Calculated properties

## interfacial O-vacancy–NH complex at the monoclinic HfO2(001)/amorphous SiO2 interface, within monoclinic HfO2, 0.7 Å away from interface no. 1
hybrid DFT (HSE06) results
remark: one site in one model; the passivant doesn't stay bonded at the defect; includes a wider rearrangement of the stack; this method missed its lab check
transition level above valence band of monoclinic HfO2 (+6/+5): 0.15 eV